When a Cl atom (in BCl2; bonded to B; accepting 2 H bonds from N; one of 2 alike) of the adsorbed product of the step N-H* + BCl3 → N-BCl2* + HCl on TiN(111) with a complete NH monolayer at the would-be N positions (coverage 1.08 per nm²) is calculated with r2SCAN ΔSCF on r2SCAN+rVV10 geometries (remark: not checked against measurements; an idealized termination; the product may have lower forms), the Cl 2p3/2 BE shift, initial-state part (adsorbate-free surface WF added, reference: Cl bonded to B in gas-phase BCl$_3$) is -2.04 eV.